{"formula": "the reaction Ru(cyclo[CH2CHCHCHCHCH])* → Ru* + cyclo[CH2CHCHCHCHCH]* on Ru(0001)", "xc": "harmonic transition-state theory on optB88-vdW//rev-vdW-DF2", "remark": "the same calculation in rev-vdW-DF2 missed its lab check on barriers; the path may rise further; only an estimate, as no saddle converged", "log10 of the forward rate constant in s⁻¹ (200 °C)": 3.8, "log10 of the forward rate constant in s⁻¹ (300 °C)": 5.3, "log10 of the forward rate constant in s⁻¹ (400 °C)": 6.3, "log10 of the backward rate constant in s⁻¹ (300 °C, per site at unit coverages)": 1.3}
{"formula": "RhH(PF3)2 + H → Rh(PF3)2 + H2 reaction with all species adsorbed on Rh(111)", "xc": "harmonic transition-state theory on r2SCAN+rVV10//rev-vdW-DF2", "remark": "the same calculation in rev-vdW-DF2 missed its lab check on barriers; a bond is so stretched that an adsorbate may be little more than its pieces; a ligand is bound by another atom than usual; the barrier may be far too high, as the path may not begin at the reactant's lowest pose; no saddle was found on the path; the slab's lower magnetic state isn't used", "log10 of the forward rate constant in s⁻¹ (200 °C, per site at unit coverages)": 1.7, "log10 of the forward rate constant in s⁻¹ (300 °C, per site at unit coverages)": 4.6, "log10 of the forward rate constant in s⁻¹ (400 °C, per site at unit coverages)": 6.6}
{"formula": "MoCl2 + H → MoCl + HCl reaction with all species adsorbed on Mo(321)", "xc": "harmonic transition-state theory on r2SCAN+rVV10//rev-vdW-DF2", "remark": "the same calculation in rev-vdW-DF2 missed its lab check on barriers; the barrier may be far too high, as the path may not begin at the reactant's lowest pose; probably too high; only an estimate, as no saddle converged", "log10 of the forward rate constant in s⁻¹ (200 °C, per site at unit coverages)": -16.7, "log10 of the forward rate constant in s⁻¹ (300 °C, per site at unit coverages)": -11.1, "log10 of the forward rate constant in s⁻¹ (400 °C, per site at unit coverages)": -7.1, "log10 of the backward rate constant in s⁻¹ (300 °C, per site at unit coverages)": 10.5}